According to r2SCAN+rVV10, HgZn<sub>2</sub>S<sub>3</sub> (#44) (remark: without LO-TO splitting) has a highest optical phonon frequency at Γ of 335 cm⁻¹.

According to DFT (r2SCAN), TaPtIn (#216) (remark: without LO-TO splitting) has a highest optical phonon frequency at Γ of 187 cm⁻¹.

At the r2SCAN+rVV10 level, TlScTe<sub>2</sub> (#140) (remark: without LO-TO splitting) shows a highest optical phonon frequency at Γ of 278 cm⁻¹.

At the DFT (r2SCAN) level, Rb<sub>7</sub>CaLu<sub>6</sub>F<sub>27</sub> (#71) (remark: without LO-TO splitting) shows a highest optical phonon frequency at Γ of 544 cm⁻¹.